First-principles data

KLiNb2Se4 (#164) by r²SCAN+rVV10 => rigidity modulus 48 GPa, elastic modulus (E) 116 GPa
K2InAlSn4 (Cc) by r²SCAN+rVV10 => rigidity modulus 28 GPa, elastic modulus (E) 67 GPa
GdMnNi2Sb2 (I-42d) by r2SCAN => rigidity modulus 47 GPa, elastic modulus (E) 122 GPa
ZnSc8Hf3Zr4N16 (#166) by r2SCAN => rigidity modulus 169 GPa, elastic modulus (E) 410 GPa
Ag2Zn2GeSiTe6 (#4) by r2SCAN => rigidity modulus 12 GPa, elastic modulus (E) 32 GPa
tetragonal YOF (P4/nmm) by r2SCAN => rigidity modulus 57 GPa, elastic modulus (E) 149 GPa
Li2NiSn (#216) by r2SCAN => rigidity modulus 41 GPa, elastic modulus (E) 102 GPa
Sr3PbSe2S2 (#123) by r²SCAN+rVV10 => rigidity modulus 31 GPa, elastic modulus (E) 78 GPa
CsSc2SbO6 (#148) by r2SCAN => rigidity modulus 27 GPa, elastic modulus (E) 70 GPa
K2MgGeO4 (#29) by r2SCAN => rigidity modulus 29 GPa, elastic modulus (E) 75 GPa
Hg2CdZnBr8 (R3m) by r²SCAN+rVV10 => rigidity modulus 8 GPa, elastic modulus (E) 21 GPa
CaSnTe2 (P4/nmm) by r²SCAN+rVV10 => rigidity modulus 28 GPa, elastic modulus (E) 68 GPa
Cu5S2Cl3 (#156) by r2SCAN => rigidity modulus 12 GPa, elastic modulus (E) 33 GPa
SrB6 (#221) by r2SCAN => rigidity modulus 120 GPa, elastic modulus (E) 285 GPa
Cs5NiO4 (P21/c) by r²SCAN+U => rigidity modulus 6 GPa, elastic modulus (E) 17 GPa
MgZnSi2P4 (C2) by r²SCAN+rVV10 => rigidity modulus 47 GPa, elastic modulus (E) 119 GPa